orthorhombic LaBO3 (Cmcm, orthorhombic) by r2SCAN → electrons per atom (filled shells, La 5d) 1.1, band centre from the valence band top (filled shells, La 5d) -2.40 eV, electrons per atom (filled shells, La 4f) 0.2, band centre from the valence band top (filled shells, La 4f) -1.40 eV, electrons per atom (filled shells, B 2p) 1.0, band centre from the valence band top (filled shells, B 2p) -4.87 eV
monoclinic Cu2HgGeTeS3 (Cm, monoclinic) by r2SCAN → elastic constant (C11) 118 GPa, elastic constant (C12) 33.7 GPa, elastic constant (C13) 55.5 GPa, elastic constant (C22) 104 GPa, elastic constant (C23) 58.4 GPa, elastic constant (C33) 87.0 GPa
C18H15AgN4O4 (P-1) by r2SCAN+rVV10 shifted to the HSE06 gap → refractive index at 589 nm (at 36° from b) 1.60, refractive index at 589 nm (at 29° from a) 1.91, refractive index at 589 nm (at 38° from c) 1.97
tetragonal Sr2Cu4Sb3As (P-4m2, tetragonal) by r2SCAN → states at the Fermi level 0.31 per eV per atom
orthorhombic Sr3Pd3Ga2 (Cmcm, orthorhombic) by r2SCAN → colour CIELAB (L*) 81, colour CIELAB (a*) -1, colour CIELAB (b*) 9, colour CIELAB (C*) 9
monoclinic Ag3VCl7 (Cm, monoclinic) by HSE06 → sizes of the largest moments within atomic spheres (V) 0.99 μB
Cs2YbFe(CN)6 (Fm-3m) by r2SCAN → formation energy -0.45 eV/atom
rhombohedral Rh2CuSn4 (R-3m, rhombohedral) by r2SCAN → shear modulus 38.5 GPa, Young's modulus 103 GPa, Poisson ratio 0.34, density 8.83 g/cm³, hydrostatic bulk modulus 109 GPa, universal anisotropy index 0.59
Y3Ga9Al2 (Immm) by r2SCAN → reflectance (450 nm) 64 %, reflectance (550 nm) 65 %, reflectance (633 nm) 67 %, reflectance (650 nm) 68 %
Ba10Sr6Ca (P-31m) by r2SCAN → states at the Fermi level per eV per atom of its element (Ba 5d) 1.04, states at the Fermi level per eV per atom of its element (Sr 4d) 0.73, states at the Fermi level per eV per atom of its element (Ca 3d) 0.46
monoclinic Rb2PaI8 (C2/m, monoclinic) by r2SCAN+rVV10 → net magnetic moment 0.00 μB/atom
orthorhombic La2SnSi (Amm2, orthorhombic) by r2SCAN → hydrostatic bulk modulus 60.4 GPa
hexagonal CaPt2 (P63/mmc, hexagonal) by r2SCAN → bulk modulus 145 GPa
triclinic C10H6F2N4 (P-1, triclinic) by r2SCAN with spin–orbit coupling → valence spin splitting 0.00 meV, valence spin splitting coefficient α 0.00 eV Å, conduction spin splitting 0.00 meV, conduction spin splitting coefficient α 0.00 eV Å
tetragonal YAu2Al4Si (P4/nmm, tetragonal) by r2SCAN → mean interband ε2 from 800 to 2500 nm 31
orthorhombic Sc3HfGeSi7 (Pmm2, orthorhombic) by r2SCAN → states at the Fermi level 0.29 per eV per atom
orthorhombic CsZnAlAs2 (Cmme, orthorhombic) by r2SCAN+rVV10 → distance to the next valence band 0.36 eV
orthorhombic LaNiIn4 (Pmma, orthorhombic) by r2SCAN → reflectance (450 nm) 57 %, reflectance (550 nm) 58 %, reflectance (633 nm) 64 %, reflectance (650 nm) 65 %
orthorhombic FrCuS (Cmcm, orthorhombic) by r2SCAN+rVV10 → mean Bader basin volume (Fr) 45.8 Å³, mean Bader basin volume (Cu) 19.0 Å³, mean Bader basin volume (S) 35.5 Å³
monoclinic C15H20N4 (C2/m, monoclinic) by r2SCAN+rVV10 → formation energy 0.00 eV/atom
monoclinic Zr4Zn2O (C2/m, monoclinic) by r2SCAN → formation energy -1.02 eV/atom
rhombohedral LaZr3F15 (R3m, rhombohedral) by r2SCAN → electrons per atom (filled shells, La 5d) 0.9, band centre from the valence band top (filled shells, La 5d) -2.80 eV, electrons per atom (filled shells, La 4f) 0.2, band centre from the valence band top (filled shells, La 4f) -2.02 eV, electrons per atom (filled shells, Zr 4d) 1.4, band centre from the valence band top (filled shells, Zr 4d) -2.91 eV
orthorhombic In2BiTe (Cmcm, orthorhombic) by r2SCAN+rVV10 → interband ε2 (3 eV) 16, interband ε2 (5 eV) 4.9
B2 CaHg by r2SCAN → absorption of a small sphere in water (400 to 700 nm) 41 μm²/μm³, absorption of a small sphere in water (700 to 1350 nm) 4.3 μm²/μm³